Calculated properties

According to PET-OMat-S (machine-learned potential), La2PtPdP2 (P-6m2) (remark: without LO-TO splitting) has a highest phonon wavenumber at q = 0 (without LO–TO splitting) of 262 1/cm.

At the PBEsol level, Tl2SrPbBr6 (R3) shows a conduction-band effective mass of 1.02 m_0.

According to r2SCAN, half-Heusler TiPtGe (F-43m) (-1% [001] uniaxial strain) has a V/N of 17.5 A^3/atom.

At the PBEsol level, Cd4MgSe2Te3 (R3m) shows a B0 of 44 GPa.